DFT results

| Compound | System | Theory | Remark | Initial-state ΔBE(O 1s) vs. the O mean in the defect-free film [eV] | Initial-state oxygen 1s core-electron binding energy minus that of the same atom without the defect [eV] |
|---|---|---|---|---|---|
| reduced-density amorphous InGaZnO$_{4}$ (ρ = 5.53 g cm⁻³) | O atom (bonded to 1 In, 2 Ga and 1 Zn; 3.01 Å from the defect) at interstitial H (charge -1; as H on metal; nearest metals Ga at 1.5 Å, Ga at 2.5 Å, Ga at 2.6 Å, Zn at 3.2 Å and Ga at 3.4 Å) | DFT-r2SCAN | not checked against measurements; a learned potential made the glass; usually not the lowest form at this charge; includes a lasting rearrangement of the glass; without the cell's charged background, about 0.2 eV higher per unit of positive charge; with the core hole its sign may differ | 0.68 | -0.29 |